Simulation summary

When CaBaO₂ (space group Pmma) is calculated with DFT-PBEsol (remark: doubtful: two programs disagree under PBEsol), the ΔH$_{mix}$ relative to BaO (P63/mmc) and CaO (P63/mmc) is 159.3 meV/atom.
We ran DFT-r2SCAN on hexagonal BaCa$_{3}$O$_{4}$ (space group P6$_{3}$/mmc) (remark: doubtful: two programs disagree under PBEsol) and found that its ΔH$_{mix}$ relative to BaO (P63/mmc) and CaO (P63/mmc) is 153.3 meV/atom.